Simulation summary

When Si-doped Σ5 (001) twist grain boundary in bcc W (on the most open W site of the GB, 1 solute/1.00 nm²) is calculated with r2SCAN (remark: this method missed its lab check), the E_seg relative to a substitutional site in bulk W (negative if bound) is -0.50 eV.
We ran r2SCAN on Be on Ga's site next to interstitial F in wurtzite GaN (P63mc) (charge 0, atom: Be with 1 F at 1.62 Å and 3 N at 1.72 to 1.79 Å, part of the defect) and found that its net Bader charge on Be in the ground state is 1.71 e.
When lanthanum-site zirconium (ZrLa) in hexagonal lanthanum oxide (charge -1, atom: Zr with 5 O at 2.07 to 2.24 Å, part of the defect) is calculated with r2SCAN, the net Bader charge on Zr in the ground state is 2.01 e.
We ran RPBE on rescaled r²SCAN geometries on an interstitial fluorine atom (Fᵢ) in hafnium diboride (HfB₂) (P6/mmm, No. 191) (at 1 bar F₂, assuming no compound formation) (remark: not checked against measurements) and found that its log₁₀ solubility of F (F/host atomic ratio) at 100 °C is -54.3, its log₁₀ solubility of F (F/host atomic ratio) at 400 °C is -32.3 and its log₁₀ solubility of F (F/host atomic ratio) at 800 °C is -22.0.
We ran LAK on r²SCAN geometries on an O atom (bonded to 3 In and 1 Ga at 1.93 to 2.33 Å) in indium gallium oxide (amorphous, 1 In per 2 Ga) (pristine structure from quench run 8) (remark: such values missed their lab check; a learned potential made the glass) and found that its ¹⁷O quadrupolar coupling constant C_Q is 2.31 MHz.
We ran harmonic transition-state theory on r²SCAN+rVV10//rev-vdW-DF2 on the reaction H2* → 2 H* on Si-terminated TaSi2(10-12) precovered with 15.7 H per nm² (supercell area of 1.53 nm²) (remark: the same calculation in rev-vdW-DF2 missed its lab check on clean surfaces' barriers; the layer has a lower arrangement that the search missed; the surface itself rearranges; counts from the reactant's rearranged layer; the search may have missed a lower arrangement of the layer; DFT didn't follow the whole path) and found that its log10 of the reactive sticking probability at 300 °C, assuming no blocking by the layer is -10.3.
When the gas-phase ion-pair formation e⁻ + Hf(OMe)3(OSiMe3) → Hf(OMe)2(OSiMe3)⁺ (rearranged) + OCH3⁻ + e⁻ is calculated with ωB97M-V//ωB97X-D3(BJ) (remark: not checked against measurements), the thermodynamic threshold (T = 0 K) is 9.24 eV.
When the reaction Si3H8* → SiH3SiHSiH3* + H* on Si-terminated IrSi(011) (axes b < a < c) precovered with 2.5 CH2CHCH2 per nm² (supercell area of 1.57 nm²) is calculated with RPBE//rev-vdW-DF2 (remark: the layer rearranges into a higher form than its reference, and a lower one may exist), the transition-state energy referenced to the vapor-phase reactant is 2.01 eV.
We ran r²SCAN+rVV10//rev-vdW-DF2 on the reaction Cu(hfac)(cod)* → Cu(cyclo[CCH2CH2CHCHCH2CH2CH])(hfac)* + H* on Al-terminated θ-CuAl2(001) precovered with 13.7 H per nm² (1.83 nm² cell, cod: 1,5-cyclooctadiene, hfac: hexafluoroacetylacetonate) (remark: the same calculation in rev-vdW-DF2 missed its lab check on clean surfaces' barriers; the surface itself rearranges; the layer rearranges into a higher form than its reference, and a lower one may exist; an adsorbed state may be short-lived; it may split as it lands; the barrier may be too high, as the path starts above the reactants' lowest state; may include a further rebuilding of the surface; a lower path, on which other bonds change too, may exist) and found that its forward activation barrier from the adsorbed reactant is 3.15 eV.
We ran HSE06 on gallium-site strontium (SrGa) in alpha-gallium oxide (R3̄c, No. 167) (remark: the carriers may be the host's own; a charge may not be stable; the host's gap may be too narrow; not checked against measurements) and found that its (3+/+) defect level above the top of the valence band is 0.72 eV and its (3+/+) defect level below the bottom of the conduction band is 3.92 eV.
We ran harmonic transition-state theory on optB88-vdW//rev-vdW-DF2 on the reaction MoO2(acac)2* → MoO2(CH3C(O)CC(CH3)O)(acac)* + H* on Mo(110) precovered with 1.7 acac per nm² (1.75 nm² cell, acac: acetylacetonate) (remark: the same calculation in rev-vdW-DF2 missed its lab check on clean surfaces' barriers; the barrier may be too high, as the path starts above the reactants' lowest state; the layer rearranges into a higher form than its reference, and a lower one may exist; the search may have missed a lower arrangement of the layer; may be too fast, as any rise to the separated fragments isn't counted) and found that its log₁₀ of the forward rate constant kf (s⁻¹) at 200 °C is 3.1, its log₁₀ of the forward rate constant kf (s⁻¹) at 300 °C is 5.0, its log₁₀ of the forward rate constant kf (s⁻¹) at 400 °C is 6.3 and its log10 of the reactive sticking probability at 300 °C, assuming no blocking by the layer is 0.0.
When an N atom (bonded to C and W; one of 2 alike) of intact adsorbed W(NtBu)2(NMe2)2 on OH-terminated m-HfO₂(1̄11) (terminal OH: 2.3 nm⁻², bridging OH: 2.3 nm⁻²) (θ = 0.57 nm⁻²) is calculated with r²SCAN ΔSCF on r²SCAN+rVV10 geometries (remark: its lab check passed, but had no case like this; at best metastable, as a reacted form is lower), the N 1s core-level binding energy (CLBE, from the surface's pre-adsorption vacuum level, aligned to one measured peak) is 402.28 eV.
We ran HSE06 on an interstitial nitrogen atom (Nᵢ) in MgZnO₂ (Pmc2₁, No. 26) (ordered alloy) (remark: a lower state may be missing; this method missed its lab check on levels) and found that its E_ZPL (hole capture, initial charge 0) is 2.39 eV, its structural relaxation energy after a defect of charge 0 captures a hole is 1.24 eV, its average phonon energy for hole capture in charge state 0 is 98 meV, its HR factor S, lower limit (h⁺ capture, charge state 0) is 12.7, its classical NMP hole-capture barrier (initial charge state 0) is 0.27 eV and its PL peak position for radiative hole capture by the 0 charge state is 1.15 eV.
When an O atom (bonded to 2 Hf at 2.12 to 2.26 Å and 2 Zr at 2.17 to 2.23 Å; 3.6 Å from the defect's centre; 4.1 Å into the orthorhombic Hf0.5Zr0.5O2 from the electrode's outer plane that the polarization points towards) at interstitial H (1.4 Å outside the electrode's outer plane that the polarization points towards) in a stack of Hf₀.₅Zr₀.₅O₂ (orthorhombic) between two W(001) contacts is calculated with r2SCAN (remark: one small model of the interface), the ground-state net Bader charge on the oxygen atom is -1.38 e and the number of screening electrons drawn onto the core-hole atom in states within roughly 1 eV of the Fermi energy is 0.00.
We ran PBEsol on Nb3 cluster on H-terminated Si(111) (one H per top Si atom) (lowest-energy configuration found, surface reaction allowed) (remark: the same calculation in r2SCAN+rVV10 missed its lab check; it reacts with the surface, and a lower structure may well be missing) and found that its island binding energy per atom with respect to well-separated adatoms (> 0 if bound) is 1.18 eV.
When the ligand swap between CpMo(CO)2(C3H5) and SiCl₄ in the gas phase, forming CpMo(CO)2Cl + SiCl₃CH₂CHCH₂ is calculated with ωB97M-V//ωB97X-D3(BJ) (remark: not checked against measurements; part of the path wasn't followed, so the barrier may be higher), the enthalpy of the singlet transition state relative to the separated reactants at 298 K is 159.9 kJ/mol.
When the reaction Si-Si + H2 → Si-H + H-Si of one molecule with one Si-Si bond in Si₄₄O₆₆ model of amorphous SiOₓ with x = 1.5 (2.36 Å bond (chosen for low TS and low product), Si attacked with 2 O and 2 Si neighbours, leaving Si with 2 O and 2 Si neighbours at 100°, 101° and 108° to the bond) is calculated with PBE0-D3(BJ) on r²SCAN+rVV10 geometries (remark: the same calculation in r2SCAN+rVV10 missed its lab check on reaction energies; the glass is a bond-switching model), the product-state energy with the free molecule plus empty glass as the zero of energy (negative = more stable) is -0.81 eV.
When the transition state of the gas-phase protolysis SiH(N(CH3)2)(OH)2 + H2O → Si(N(CH3)2)(OH)3 + H2 (singlet path) is calculated with ωB97X-D3(BJ), the abs(ν_imag) is 1126 cm^-1, the Si–H distance for the extra bond between the two reactants is 1.91 Å, the Si-H Mayer bond order (extra bond between the reactants) is 0.15 and the overall charge on the first reactant's atoms by Hirshfeld (stockholder) partitioning is -0.12 e.
When Ir grown on Ir(100) by thermal ALD from alternating exposures to (MeCp)Ir(cod) and H₂ (doses: 10 Pa for 2 s then 100 Pa for 10 s, with 5 s purges, cod: 1,5-cyclooctadiene) is calculated with a mean-field microkinetic model on RPBE//rev-vdW-DF2 (worse than guessing on published processes) (remark: this model missed its lab check; the model has no sink for the precursor's carbon, so any that stays limits growth; no growth of Ir; that may be false, as this functional puts deposition too far uphill), the net areal density of Ir atoms added per cycle at 100 °C is 0.00 atoms/nm², the net areal density of Ir atoms added per cycle at 200 °C is 0.00 atoms/nm², the net areal density of Ir atoms added per cycle at 300 °C is 0.00 atoms/nm² and the net areal density of Ir atoms added per cycle at 400 °C is 0.00 atoms/nm².
When Be on Ga's site in zinc-blende GaP (F-43m) (charge -1, Td symmetry, local vibrational mode: the 2nd highest of 3, mostly of atoms other than the defect's Be, in a phonon gap) is calculated with HSE06 at r²SCAN's lattice (remark: its lab check passed, but had no case like this), the harmonic vibrational frequency (64-site supercell, single k-point) is 321 cm^-1.
When Pd substituting for Ta in amorphous Ni₅₀Ta₅₀ (arithmetic mean over sites) is calculated with r2SCAN (remark: this method missed its lab check; a learned potential made the glass; only 2 sites gave a value; sites were chosen for an easy hop of the host's atom), the activation energy of the vacancy hop relative to that of Ta itself (difference in barriers minus vacancy binding) is 0.41 eV.
We ran harmonic transition-state theory on r²SCAN+rVV10//rev-vdW-DF2 on the surface reaction HfF₄* + SiCl₃* → HfF₃* + SiCl₃F* on an Si-terminated (210) slab of HfSi (axes b < c < a) (remark: the same calculation in rev-vdW-DF2 missed its lab check on barriers; further bonds break past the saddle) and found that its log10 of the forward reaction rate per site in s⁻¹ at unit coverages and 200 °C is -9.5, its log10 of the forward reaction rate per site in s⁻¹ at unit coverages and 300 °C is -5.3, its log10 of the forward reaction rate per site in s⁻¹ at unit coverages and 400 °C is -2.4 and its log10 of the reverse reaction rate per site in s⁻¹ at unit coverages and 300 °C is 13.1.
We ran binary-encounter-Bethe (BEB) theory on G0W0 levels//ωB97X-D3(BJ) on gaseous PMe2(OiPr) (name: isopropoxydimethylphosphine) (remark: not checked against measurements) and found that its electron-impact total ionization cross section (TICS) at 10 eV is 0.280 Å², its electron-impact total ionization cross section (TICS) at 12 eV is 0.901 Å², its electron-impact total ionization cross section (TICS) at 15 eV is 2.74 Å², its electron-impact total ionization cross section (TICS) at 20 eV is 7.41 Å², its electron-impact total ionization cross section (TICS) at 30 eV is 14.2 Å² and its electron-impact total ionization cross section (TICS) at 50 eV is 19.6 Å².
We ran RPBE ΔSCF on r²SCAN+rVV10 geometries on a C atom (in C4H12HfN2; bonded to 3 H and N; C-N 1.44 Å) of the adsorbed product of the step Hf(NMe2)3* → Hf(NMe2)2* + NMe2* (earlier: Hf(NMe2)4 dissociates at its bond to NMe2) on bare TiN(100) (coverage 0.86 per nm²) (remark: not checked against measurements; the program warned about the relaxation's electronic state; the product may have lower forms; the hole is probably overscreened in this small cell) and found that its core-level C 1s binding-energy shift (relative to C bonded to 3 H and N in gaseous Hf(NMe2)4, a mean over 8 such atoms, after adding the adsorbate-free surface's work function) is -1.88 eV.
When an ordered monolayer of the aminosilane C10H17NSi (O-H* + R-SiMe2(NMe2) → O-SiMe2R* + HNMe2, R = phenyl) on 4H-SiC(0001) slab whose top Si atoms each carry one OH is calculated with BEEF-vdW on rev-vdW-DF2 geometries (remark: this kind of calculation missed its lab check; on the hexagonally stacked one of this polytype's two terraces; at one density or more, the reference surface relaxed to a lower form), the packing density with the lowest energy per molecule among 2.04, 2.44 and 3.05 is 2.04 molecules/nm².
We ran HSE06 on the yttrium–magnesium complex (YAl–MgAl) in aluminum nitride (AlN) (charge 0, spin 1/2, about Cs symmetry, nucleus: Y with 5 N at 2.14 to 2.81 Å, part of the defect, 2.17 Å from the atom with the most spin) (remark: the isotropic part lacks core polarization) and found that its ⁸⁹Y principal hyperfine coupling constant (smallest in magnitude) is -9.79 MHz, its ⁸⁹Y hyperfine A-tensor eigenvalue of second-largest magnitude is -10.8 MHz and its ⁸⁹Y hyperfine A-tensor eigenvalue of largest magnitude is -50.0 MHz.
When an O atom (bonded to 3 Ga at 1.89 to 1.93 Å; 3.0 Å from the defect's centre; 1.4 Å into the β-Ga2O3 from the interface) at interstitial H (charge -1; 1.1 Å into the β-Ga2O3 from the interface) in a stack of amorphous SiO2 on β-Ga2O3(-201) is calculated with HSE06 (remark: one small model of the interface; includes a wider rearrangement of the stack; a lower structure may be missing), the ground-state IAO charge of O is -0.78 e.
When the reaction Zn* + 2 Cl* + 2 Htfac(g) → Zn vacancy + Zn(tfac)2(g) + 2 HCl(g) (tfac = trifluoroacetylacetonate) at a top Zn atom (originally bonded to 4 Cl) on (100) surface of δ-ZnCl₂ (1.82 nm² supercell) is calculated with r²SCAN+rVV10 (remark: this method missed its lab check on which materials etch), the overall energy of reaction per atom etched is 2.73 eV.
We ran scalar-relativistic ωB97M-V on an isolated pair of neutral Re and Tl atoms (lowest electronic state found, relative to the separate atoms) (remark: not checked against measurements) and found that its two-body interaction energy at 1 Å separation is 345.9 eV and its two-body interaction energy at 1.1 Å separation is 220.5 eV.
When interstitial H in amorphous In-Ga-Sn-Zn oxide (In:Ga:Sn:Zn = 2:1:1:2) (145-atom supercell, sample 3) is calculated with r²SCAN + transition-state theory (remark: a learned potential made the glass; the activation energy is too high, to judge by measurements on In-Ga-Zn oxides), the log10 defect diffusivity (cm²/s), 100 °C, EF at conduction band minimum, trapping at q = -1 is -14.2, the log10 defect diffusivity (cm²/s), 200 °C, EF at conduction band minimum, trapping at q = -1 is -11.6, the log10 defect diffusivity (cm²/s), 300 °C, EF at conduction band minimum, trapping at q = -1 is -9.9 and the log10 defect diffusivity (cm²/s), 400 °C, EF at conduction band minimum, trapping at q = -1 is -8.7.
We ran PBEsol on r²SCAN geometries on dissolved Re in MoC (P-6m2) (rich limits set by the pure elements or spontaneous vacancies, ignoring other compounds) (remark: the same calculation in r2SCAN missed its lab check; this route is in doubt) and found that its Mo-rich equilibrium activation enthalpy of diffusion via V_Mo, with its most stable site as the zero of energy is 9.70 eV and its Q (V_Mo mechanism, equilibrium, C-rich, from the most stable site) is 9.25 eV.
When a free-standing [110] nanowire (d = 0.76 nm) of platinum dialuminide (PtAl₂) (Fm3̄m, No. 225) (11-atom Al₇Pt₄ repeat unit) is calculated with RPBE on rescaled r²SCAN geometries (remark: not checked against measurements; run without spin, though it may be magnetic), the E − E_bulk per atom (0 K, μ of excess atoms set to that of metallic Pt) is 0.632 eV atom⁻¹ and the nominal-area surface energy γ (0 K, excess atoms at the chemical potential of bulk Pt metal) is 1.09 J m⁻².